First-principles data

Ca3Mg2Cu2Sb4 (No. 164), gap: own, wavelength: 589, thickness: 500; r²SCAN with spin-orbit coupling, by independent particles and with the shift to r²SCAN's gap; spread of the onset of absorption between polarisations with spin-orbit coupling: 0.54 eV; absorption coefficient at 589 nm with spin-orbit coupling: 23.27 per μm; limiting solar efficiency of a film 500 nm thick with spin-orbit coupling: 0.7 %; electronic permittivity by independent particles with spin-orbit coupling: 11.88
Zn4Sn2SeS3Cl8 (No. 13), gap: HSE06, wavelength: 589, thickness: 500; r²SCAN with spin-orbit coupling, by independent particles and with the shift to HSE06's gap; spread of the onset of absorption between polarisations with spin-orbit coupling: 1.21 eV; absorption coefficient at 589 nm with spin-orbit coupling: 0 per μm; limiting solar efficiency of a film 500 nm thick with spin-orbit coupling: 6.8 %; electronic permittivity by independent particles with spin-orbit coupling: 4.07
Zn10Si9As12P4Te4 (No. 82), gap: HSE06, wavelength: 800, thickness: 500; r²SCAN with spin-orbit coupling, by independent particles and with the shift to HSE06's gap; spread of the onset of absorption between polarisations with spin-orbit coupling: 0.04 eV; absorption coefficient at 800 nm with spin-orbit coupling: 0 per μm; limiting solar efficiency of a film 500 nm thick with spin-orbit coupling: 17.8 %; electronic permittivity by independent particles with spin-orbit coupling: 10.09
Mg2Zn5Al2O14H14Br4Cl2F4 (No. 2), gap: HSE06, wavelength: 589, thickness: 500; r²SCAN with spin-orbit coupling, by independent particles and with the shift to HSE06's gap; spread of the onset of absorption between polarisations with spin-orbit coupling: 3.69 eV; absorption coefficient at 589 nm with spin-orbit coupling: 0 per μm; limiting solar efficiency of a film 500 nm thick with spin-orbit coupling: 3.2 %; electronic permittivity by independent particles with spin-orbit coupling: 3.29; Abbe number with spin-orbit coupling: 7.7
Cs8Cd9Te15 (No. 8), gap: HSE06, wavelength: 589, thickness: 500; r²SCAN with spin-orbit coupling, by independent particles and with the shift to HSE06's gap; spread of the onset of absorption between polarisations with spin-orbit coupling: 1.07 eV; limiting solar efficiency of a film 500 nm thick with spin-orbit coupling: 22.9 %; electronic permittivity by independent particles with spin-orbit coupling: 6.01